Li6Ba8Mg2NF23 (space group Immm) was studied in r²SCAN, where its B_0 equals 79 GPa.

rhombohedral AlPrO3 was studied in r²SCAN, where its mass per unit volume equals 6.67 g/cm³ and its decomposition energy ΔE_d (compound minus competing phases) equals -98 meV atom⁻¹.

Within r²SCAN+rVV10, a (10-17)-oriented Al2Ti3N2 surface (space group #166) is found to have a WF of 3.63 eV.

Pt6IrTi6Ge2As5 (space group #1) was studied in r²SCAN, where its magnetization M equals 0.00 Bohr magnetons per atom.